{"formula": "NaAg5In2Ge2O10", "sg": "C2/m", "xc": "r2SCAN", "density [g/cm3]": 6.90, "cohesive energy [eV/atom]": 4.05}
{"formula": "Zr2TaSe", "sg": "P4/nmm", "xc": "r2SCAN", "density [g/cm3]": 8.58, "formation energy with respect to competing phases [meV/atom]": 97, "cohesive energy [eV/atom]": 6.16, "density of states at the Fermi energy [per eV per atom]": 0.69}